First-principles data

r²SCAN gives a (010) slab of monoclinic CuGaSTe (space group Cc, no. 9) (12.0 Å film) a γ_surf of 0.39 J m⁻².
r²SCAN predicts that a (110) slab of monoclinic Ir2Sn3 (space group C2/c, no. 15) (10.3 Å film) has a γ_surf of 1.28 J m⁻².
r²SCAN predicts that a (001) slab of orthorhombic BaTeS3 (space group Pnma, no. 62) (22.0 Å film) has a γ_surf of 0.29 J m⁻².
HSE predicts that a (11-20) slab of trigonal UCu2P2 (space group P-3m1, no. 164) (7.7 Å film) (remark: doubtful: it includes the strain energy of another functional's geometry) has a γ_surf of 1.10 J m⁻².
r²SCAN gives the (010) surface of W2TiVO8 (space group Imm2) (10.1 Å film) (remark: doubtful: it includes the strain energy of another functional's geometry) a γ_surf of 0.89 J m⁻².
HSE gives a (110) slab of cubic Ti2NbIn (space group Fm-3m, no. 225) (11.6 Å film) (remark: doubtful: it includes the strain energy of another functional's geometry) a γ_surf of 1.90 J m⁻².
In the lab, Cu0.4Au0.6 (alloy) shows a mean surface energy of 0.91 J/m² (1123 K). optB88-vdW gives a (001) slab of monoclinic Au3Cu2 (space group C2/m, no. 12) (13.4 Å film) (remark: doubtful: it includes the strain energy of another functional's geometry) a γ_surf of 1.30 J m⁻².
GGA-PBEsol gives a (110) slab of orthorhombic NiPS (space group Pca21, no. 29) (7.7 Å film) a γ_surf of 1.03 J m⁻².
SevenNet-0 (machine-learned potential) predicts that a (100) slab of tetragonal Ti5In2Sn (space group I4/mmm, no. 139) (6.2 Å film) has a γ_surf of 1.35 J m⁻².
GGA-PBEsol gives a (110) slab of tetragonal AuAg4 (space group I4/mmm, no. 139) (6.1 Å film) a γ_surf of 1.16 J m⁻².
r²SCAN gives a (11-20) slab of rhombohedral CaAg2Ga (space group R-3m, no. 166) (11.3 Å film) a γ_surf of 0.96 J m⁻².
PET-MAD-S 1.6+D3(BJ) (machine-learned potential) gives a (110) slab of monoclinic ordered FrBr0.4I0.6 (space group C2/m, no. 12) (15.2 Å film) a γ_surf of 0.21 J m⁻².
r²SCAN gives the (100) surface of PdNiGeSi (space group Pmn21) (5.0 Å film) a γ_surf of 1.34 J m⁻².
PET-MAD-S 1.6 (machine-learned potential) gives a (11-20) slab of hexagonal CaPtGa (space group P-6m2, no. 187) (6.4 Å film) a γ_surf of 1.14 J m⁻².
GGA-PBEsol predicts that a (100) slab of tetragonal LaPd2Ga2 (space group P4/nmm, no. 129) (6.6 Å film) has a γ_surf of 1.22 J m⁻².
HISS predicts that a (001) slab of monoclinic Ti2Se (space group C2/m, no. 12) (9.1 Å film) (remark: doubtful: it includes the strain energy of another functional's geometry) has a γ_surf of 0.78 J m⁻².
r2SCAN+D3(BJ) gives a (110) slab of tetragonal TiMoSn (space group I4/mmm, no. 139) (6.7 Å film) (remark: doubtful: it includes the strain energy of another functional's geometry) a γ_surf of 1.99 J m⁻².
PET-OMAD-S (machine-learned potential) gives a (100) slab of orthorhombic ordered AlP0.5As0.5 (space group Pmn21, no. 31) (5.9 Å film) a γ_surf of 0.85 J m⁻².
PET-OMAD-S (machine-learned potential) gives a (100) slab of monoclinic AgBO2 (space group C2/c, no. 15) (8.7 Å film) a γ_surf of 0.72 J m⁻².
r²SCAN predicts that the (001) surface of TiPSe (space group Immm) (12.0 Å film) has a γ_surf of 1.44 J m⁻².
HSEsol gives a (110) slab of cubic MgPdAuZn (space group F-43m, no. 216) (13.3 Å film) (remark: doubtful: it includes the strain energy of another functional's geometry) a γ_surf of 1.17 J m⁻².
HSEsol gives a (001) slab of tetragonal ordered SrSe0.8Te0.2 (space group I4/m, no. 87) (9.4 Å film) (remark: doubtful: it includes the strain energy of another functional's geometry) a γ_surf of 0.38 J m⁻².
GGA-PBEsol predicts that the (001) surface of MnAu6Ag2 (space group C2/m) (16.4 Å film) has a γ_surf of 1.28 J m⁻².
HSE gives the (100) surface of HfMoGe (space group Pnma) (3.5 Å film) (remark: doubtful: it includes the strain energy of another functional's geometry) a γ_surf of 2.68 J m⁻².